With GGA-PBEsol, we obtain for Ni4TaHfSi4 (Cmmm) (under an applied pressure of 10 GPa) (remark: without LO-TO splitting) a top optical phonon of 588 cm⁻¹.

With TM, we obtain for TaGaO4 (F-43m) a mean electron mass of 0.76 electron masses.

With PET-MAD-S 1.6 (machine-learned potential), we obtain for MgCdZn2Te4 (R3m) (remark: without LO-TO splitting) a top optical phonon of 285 cm⁻¹.

With HSE06 hybrid DFT, we obtain for BaAgP (P-6m2) (-4.5% uniaxial strain along [0001], other dimensions held) a calculated smallest direct gap of 1.530 eV, an energy relative to the unstrained cell of 16.16 meV/atom and a uniaxial stress, positive in tension of -4.415 GPa.